{"compound": "gas-phase dissociation Se(OEt) → Se + OEt", "method": "B2GP-PLYP-D3(BJ)//ωB97X-D3(BJ)", "remark": "not checked against measurements; a structure keeps a stray imaginary mode", "bond dissociation energy D_0 [eV]": 2.38}
{"compound": "Ru(PF3) + H channel of gas-phase RuH(PF3) dissociation", "method": "CCSD(T)//ωB97X-D3(BJ)", "remark": "not checked against measurements", "bond dissociation energy D_0 [eV]": 2.92}